Computed values

We ran HISS on interstitial molecular N₂ in amorphous In₂O₃ (mean over sites next to voids) (remark: a learned potential made the glass; not checked against measurements; a lower hop is often missed; one hop doesn't show how mobile it is; the sites that gave a value needn't be typical) and found that its E_mig of the lowest-barrier single jump of N₂ at q = 0 is 1.51 eV.